MgCdZn₂O₄ [Pmm2, No. 25], neutral vacant zinc site (Va_{Zn}), 32-atom supercell
functional: r²SCAN+D3(BJ)-ATM
total spin magnetic moment of the cell: 2 μ_B
maximum spin magnetic moment on a single atom: 0.285 μ_B